| crystal | space group | case | functional | remark | result |
|---|---|---|---|---|---|
| Ti2GaC MAX phase | P63/mmc | r2SCAN structure | LAK + Boltzmann transport with a constant mean free path | the same calculation in r2SCAN missed its lab check; the mean Hall coefficient's sign depends on the scattering that is assumed; so anisotropic that a polycrystal's value can lie far from the mean | ordinary low-field Hall coefficient RH for B ∥ a at 295 K (negative for electrons) -0.346 ×10⁻¹⁰ m³/C; low-field ordinary RH (295 K, H ∥ c) 2.01 ×10⁻¹⁰ m³/C; ordinary ⟨RH⟩ (295 K, B → 0, orientation average) 0.439 ×10⁻¹⁰ m³/C |
| the reaction 1/2 TiSi2(s) + SiH2I2(g) → 2 Si(s) + 1/2 TiI4(g) + H2(g) | - | - | RPBE//rev-vdW-DF2 | this method missed its lab check, putting depositions too far uphill | electronic contribution to the reaction energy -0.18 eV; reaction Gibbs energy at 200 °C with all gaseous species at partial pressures of 1 bar -0.37 eV; reaction Gibbs energy at 300 °C with all gaseous species at partial pressures of 1 bar -0.41 eV; reaction Gibbs energy at 400 °C with all gaseous species at partial pressures of 1 bar -0.44 eV |
| non-crystalline In–Ga–Zn oxide with [In]:[Ga]:[Zn] = 1:3:2 | - | Ga atom (neighbours O at 1.90, 1.95, 1.98 and 2.03 Å; H at 1.69 Å; nearest metal Zn at 2.82 Å; 1.69 Å from the defect) at an O vacancy holding one H (charge -1; as H on metal; the missing O was bonded to 1 Ga and 3 Zn; nearest metals Ga at 1.6 Å, Zn at 1.6 Å, Ga at 2.0 Å, Ga at 3.2 Å and Ga at 3.3 Å) | HSE06 ΔSCF on r2SCAN geometries | not checked against measurements; a learned potential made the glass; it may ionize in a larger cell; metals trap two of the electrons, and in HSE06 such forms are almost never as stable as charge +1; without the cell's charged background, about 0.2 eV higher per unit of positive charge | core-electron binding energy shift ΔCEBE of Ga 2p from the Ga mean in the defect-free film 0.00 eV |
| pristine TiN(100) | - | surface N atom (bonded to 5 Ti, and to Ru of the adsorbate; 0.2 Å below the adsorbate-free surface's top heavy atom) beside the adsorbed product of the step RuCp2 → Ru(C5H5)* + C5H5*, surface coverage 0.86 nm⁻² | r2SCAN+rVV10 | the product may have lower forms | shortest N–Ti bond 1.95 angstrom; largest bond length d(N–Ti) 2.16 angstrom; N–Ru bond length to the adsorbate 1.89 angstrom |
| HfSiO4 | I41/amd | N on O's site next to interstitial H, charge +2, C1 symmetry, local vibrational mode: the 2nd highest of 4, a bend or wag of H across its bond to N | r2SCAN | - | harmonic vibrational wavenumber 1436 cm-1; localised-mode wavenumber in the harmonic approximation for ¹⁵N rather than ¹⁴N on the defect's N site 1434 cm-1; harmonic LVM frequency with one ¹⁶O located 1.51 Å from the defect N replaced by ¹⁸O 1433 cm-1 |
| CH3CH2NHCH3* on Ru(10-15) | - | - | detailed balance with unit sticking on rev-vdW-DF2 | this method missed its lab check on binding energies | base-10 logarithm of the desorption rate constant in s⁻¹ at 200 °C -0.9; base-10 logarithm of the desorption rate constant in s⁻¹ at 300 °C 2.3; base-10 logarithm of the desorption rate constant in s⁻¹ at 400 °C 4.4 |
| t-HfO2:Y (P42/nmc) with 12.5% Y on the cation sublattice and 3.12% charge-compensating V_O on the O sublattice | - | fully relaxed, single Hf28Y4O62 SQS | PBEsol | the tetragonal cell is distorted, and is tetragonal only on average | pseudocubic short-axis length 5.097 angstrom; intermediate pseudocubic lattice parameter 5.100 angstrom; largest of the three pseudocubic cell lengths 5.124 angstrom |
| wurtzite GaN with Mg on 16.7% of the cation sites and Nb on 8.33% of the cation sites | - | stress-free, one quasi-random Ga36Mg8Nb4N48 cell | HSE06 | not checked against measurements | lattice parameter a 3.239 angstrom; c 5.207 angstrom |
| product complex of the gas-phase ligand exchange Ru(C2H5)Cp(CO)2 + BH3 → RuHCp(CO)2 + BH2CH2CH3 | - | singlet state | PW6B95-D3(BJ)//ωB97X-D3(BJ) | not checked against measurements | ΔH_298 with respect to the isolated reactants -112.5 kJ/mol |
| WCl4(OH2)⁻ + O dissociation channel of electron attachment to an isolated WOCl4(OH2) molecule | - | - | r2SCAN-D4//ωB97X-D3(BJ) | not checked against measurements | 0 K thermochemical threshold energy 4.32 eV |
| non-crystalline In–Ga–Zn oxide with [In]:[Ga]:[Zn] = 1:4:1 | - | Ga atom (neighbours O at 1.81, 1.83, 1.83 and 1.86 Å; nearest metal Zn at 3.07 Å; 4.37 Å from the defect) at an O vacancy (charge +1; the missing O was bonded to 2 Ga and 1 Zn; nearest metals Zn at 1.8 Å, Ga at 1.8 Å, Ga at 2.3 Å, Zn at 3.5 Å and In at 3.6 Å) | r2SCAN | not checked against measurements; a learned potential made the glass; this method's Ga and In couplings were 30 to 70% too small in two measured radicals; the isotropic part lacks core polarization; this form is never the stable one in HSE06 | a_iso for ⁶⁹Ga 59.7 MHz; ⁶⁹Ga principal HFCC (smallest in magnitude) 56.7 MHz; ⁶⁹Ga hyperfine principal value (intermediate in magnitude) 57.0 MHz; largest-magnitude principal value of the ⁶⁹Ga hyperfine tensor 65.2 MHz |
| β-Si3N4(0001) with mixed NH2 (6.0 per nm²) and NH (6.0 per nm²) termination | - | reaction N-H* + ZrCl4 → N-ZrCl3* + HCl (first ligand exchange), surface cell area 1.50 nm² | r2SCAN+rVV10 | not checked against measurements; other bonds change too | adsorption energy of the reactant before it reacts (negative values mean binding) -1.54 eV |
| Al_Hf + V_O complex at the (110)-plane 180° domain wall in Pca2₁ orthorhombic Hf0.5Zr0.5O2 | - | tetragonal mode reversed, polar layers unshifted, cations ordered in alternating (001) planes, net defect charge +1, positions (0, 0, 0) and (0.25, -0.25, -0.25) in the non-polar parent unit cell, O site with CN = 3, 74 Å² of wall per defect pair | r2SCAN+rVV10 | the defect changes its form as the wall passes | shortest Al bond length in the preferred domain 1.87 angstrom; QB(Al), lower-energy domain 2.59 e |
| gaseous SnMe2F | - | name: fluorodimethyltin | binary-encounter-Bethe (BEB) theory on Hartree-Fock orbitals with an ωB97M-V threshold | not checked against measurements | total EI cross section (70 eV) 10.2 Å²; total EI cross section (100 eV) 10.0 Å²; total EI cross section (200 eV) 8.00 Å²; total EI cross section (500 eV) 4.73 Å²; total EI cross section (1000 eV) 2.88 Å² |
| Si0.5Ge0.5(100)-p(2×2) (clean, buckled dimers) | - | one impact of a neutral 50 eV Ar atom, incident at 75° from the normal, on a line that passes 1.98 Å from Ge at the top and 1.95 Å from Si 0.9 Å below the top, slab at 0 K, depths below the host's highest atom, negative above it | r2SCAN molecular dynamics | one trajectory, not a mean | projectile kinetic energy at 0.8 fs 50.02 eV; projectile kinetic energy at 5 fs 49.95 eV; projectile kinetic energy at 9.2 fs 49.62 eV; projectile kinetic energy at 13.4 fs 48.67 eV; projectile kinetic energy at 17.7 fs 47.26 eV; projectile kinetic energy at 22 fs 46.75 eV |
| titanium disilicide | Fddd | O at a vacancy trap on the Ti sublattice, oxygen with 2 Si in its first coordination shell | r2SCAN | - | Bader charge on O -1.64 e; volume of the O atom's Bader basin 12.3 Å³ |
| the reaction TiBr2* + H* → TiBr* + HBr* on Al-terminated γ-TiAl(110) | - | - | harmonic transition-state theory on r2SCAN+rVV10//rev-vdW-DF2 | the same calculation in rev-vdW-DF2 missed its lab check on barriers; the energy of spin polarization is rev-vdW-DF2's; the slab's lower magnetic state isn't used | log10 of the forward rate coefficient in s⁻¹ per surface site at 200 °C, for unit coverages of the reactants -15.0; log10 of the forward rate coefficient in s⁻¹ per surface site at 300 °C, for unit coverages of the reactants -10.1; log10 of the forward rate coefficient in s⁻¹ per surface site at 400 °C, for unit coverages of the reactants -6.6; log10 of the reverse rate coefficient in s⁻¹ per surface site at 300 °C, for unit coverages of the reacting species 12.1 |
| InGaZnO4 in the amorphous state | - | O atom (bonded to 2 Ga and 1 Zn; 3.37 Å from the defect) at an O vacancy holding one H (charge -1; as H on metal; the missing O was bonded to 1 In and 3 Zn; nearest metals Zn at 1.7 Å, Zn at 1.9 Å, Zn at 2.6 Å, In at 3.1 Å and Ga at 3.3 Å) | r2SCAN | not checked against measurements; a learned potential made the glass; metals trap two of the electrons, and in HSE06 such forms are almost never as stable as charge +1; without the cell's charged background, about 0.2 eV higher per unit of positive charge; with the core hole its sign may differ | initial-state O 1s core-level binding energy shift relative to the O average in the defect-free film 0.13 eV; change in the atom's initial-state O 1s binding energy on introducing the defect 0.05 eV |
| dititanium nitride | P42/mnm | Co diffusion via vacancies, on the Ti sublattice, in a pair with one Ti vacancy | RPBE on r2SCAN geometries | - | magnetic moment of the cobalt atom in the minimum-energy configuration 0.0 μ_B |
| InGaZnO4 (R3m) with Nb on 25% of the In sites (3.1×10²¹ cm⁻³) | - | crystal with Ga and Zn in separate layers, periodic array of neutral dopants, at the undoped r2SCAN lattice, site symmetry 3m, no spin-orbit coupling | TASK on r2SCAN geometries | not checked against measurements | calculated intrinsic band gap of the host material 2.669 eV |
| CuAu-I Ga0.5Al0.5As | - | Mo on the Ga site, chemically ordered alloy | r2SCAN with HSE06 band edges | - | no-phonon line energy for hole trapping by the defect in charge state 0 1.07 eV; reorganization energy for hole capture by the q = 0 defect 0.08 eV; photoluminescence linewidth at room temperature for recombination of a valence-band hole with the defect in charge state 0 0.15 eV |
| gaseous MoSF4⁻ | - | doublet, anion of: tetrafluorosulfidomolybdenum | ωB97X-D3(BJ) | - | zero-point energy 0.280 eV; lowest harmonic vibrational frequency 93 cm-1; highest normal-mode frequency (harmonic) 637 cm-1 |
| a 4-atom In cluster on graphene | - | lowest heaped or upright form | r2SCAN+rVV10 | - | r_min(In-In) within the cluster 2.95 angstrom; d_min(C_surf) 3.29 angstrom; net Bader charge of the cluster 0.42 e; net Hirshfeld spin moment of the cluster 2.2 μ_B; cluster/support interaction energy with the isolated cluster kept at its adsorbed geometry (positive for attraction) 0.71 eV |
| BuOH adsorbed on α-cristobalite SiO2(101) with 2.4 OSiMe3 and 2.4 OH per nm² | - | not dissociated, surface concentration 0.61E14 cm-2 | r2SCAN+rVV10 | one of several forms of this termination | deformation energy of the substrate 0.17 eV; ΔE_def of the adsorbate 0.03 eV; ΔE_int of the deformed adsorbate and slab -1.10 eV; nonlocal dispersion contribution to the adsorption energy -0.41 eV |
| non-crystalline In–Ga–Zn oxide with [In]:[Ga]:[Zn] = 4:1:1 | - | In atom (bonded to 4 O; 3.31 Å from the defect) at an O vacancy holding one H (charge +1; as H on metal; the missing O was bonded to 4 In; nearest metals In at 2.0 Å, In at 2.3 Å, In at 2.6 Å, In at 2.6 Å and In at 3.5 Å) | r2SCAN | not checked against measurements; a learned potential made the glass; without the cell's charged background, about 0.2 eV higher per unit of positive charge; with the core hole its sign may differ | initial-state In 1s core-level binding energy shift relative to the In average in the defect-free film -0.22 eV; change in the atom's initial-state In 1s binding energy on introducing the defect 0.04 eV |
| Ta(HI)NI(ads) → TaNI(ads) + HI(ads) on ε-TaN(10-11) (N termination) | - | - | rev-vdW-DF2 | this method missed its lab check | forward activation barrier from the adsorbed reactant 0.28 eV |
| gas-phase dissociative ionization e⁻ + SiMe2F → SiMe2⁺ + F + 2 e⁻ | - | - | CCSD(T)//ωB97X-D3(BJ) | not checked against measurements | 0 K thermochemical threshold energy 13.33 eV |
| monoclinic ZrO2 of space group P21/c doped with Gd (6.25% of cation sites) and Ce (3.12% of cation sites), compensated by vacancies on 1.56% of O sites | - | fully relaxed, single Zr29Gd2CeO63 SQS | r2SCAN+rVV10 | - | β angle 98.6 °; average volume per cation 35.58 Å³ |
| Al-terminated Al3Ti(110) with one Ti atom 1.3 Å below the surface replaced by W | - | - | RPBE on rescaled rev-vdW-DF2 geometries | the same calculation in rev-vdW-DF2 missed its lab check on pure metals | E_f(W_Ti) with respect to solid W and Ti 0.58 eV; segregation energy E_seg with respect to the same type of site at a depth of 4.0 Å (negative if this site is favoured) -0.09 eV |
| second transition state in the aqueous cleavage of the Si-O bond of Si(CH3)(OCH3)(CH2OC(O)(C(CH3)(=CH2)))-OCH3 by acid hydrolysis with H3O⁺ | - | 3 further explicit waters, etchant at 1 mol/L, associative path; at this point: Si-O breaks and H transfer | ωB97M-V/SMD//B3LYP-D4 | - | bond order (Wiberg) of the Si–O linkage to the departing fragment 0.19; IAO net charge q(Si) of the central atom 1.63 e; leaving O atom charge (IAO) -0.59 e |
| deposition reaction MoO2Cl2 + 5 SiH4 → MoSi2 + SiCl2 + 2 SiO + 10 H2 (solid MoSi2, all other species gaseous) | - | - | ωB97M-V with measured sublimation enthalpies and rev-vdW-DF2's formation energy of the solid | this method missed its lab check | reaction enthalpy at 298 K -0.52 eV |
| Si4O5N2 on a Si(001) substrate | - | Si dangling bond (backed by three Si, a model of the Pb1 centre) near the interface, 1.0 Å into the Si from interface 2, total charge -1, reaction: Si-H + H in a bond of the channel → bare Si + H2 | HISS + transition-state theory with a kT/h prefactor | one path at one site in one model; the bonds that change differ from those named; the same calculation in HSE06 missed its lab check | lg(kf/s⁻¹), ZPE-corrected, at 125 °C -6.8; lg(kf/s⁻¹), ZPE-corrected, at 400 °C 1.5; log10 kr (s⁻¹, ZPE-corrected, T = 125 °C) 5.9; log10 kr (s⁻¹, ZPE-corrected, T = 400 °C) 9.0 |